Computed values

With DFT-r2SCAN, we obtain for Cd6S3TeSe2 [P31m] (remark: doubtful: it includes the strain energy of another functional's geometry) an energy of mixing ΔE_mix (reference states: Cd2SSe and Cd2STe, both in space group P3m1) of -0.846 meV/atom.

Calculations on Cd6S3Te2Se [P31m] with DFT-HSE06 (remark: doubtful: it includes the strain energy of another functional's geometry) yield an energy of mixing ΔE_mix (reference states: Cd2SSe and Cd2STe, both in space group P3m1) of -0.567 meV/atom.